Within TASK, oxygen vacancy near the a-Al2O3/a-InGaZnO4 interface (2.0 angstroms inside the Al2O3 (amorphous) from interface 1) (remark: one site in one model; a lower structure may be missing; the same calculation in HSE06 missed its lab check) is found to have an E(+2/0) − E_V, with E_V of amorphous InGaZnO4 of 2.13 eV. an O vacancy with added NH near the interface of amorphous SiO2 on amorphous InGaZnO4 (model 2) (1.3 Å into the amorphous InGaZnO4 from interface 2) was studied in r2SCAN (remark: one site in one model; a metastable level in HSE06; the glass itself may hold the carrier; the same calculation in HSE06 missed its lab check), where its E(+1/0) − E_V, with E_V of amorphous InGaZnO4 equals 0.40 eV.